formula  space group  functional  remark  mixing energy relative to Ag3InTiSe4 and Cu3InTiSe4 in the P-43m structure [meV/atom]
tetragonal Ag2 Cu1 In1 Se4 Ti1  P-42m  hybrid DFT (HSE06)  doubtful: the cell and its end members may not have kept one structure  -15.57
tetragonal Ag1 Cu2 In1 Se4 Ti1  P-42m  DFT (LDA)  doubtful: the cell and its end members may not have kept one structure  -22.74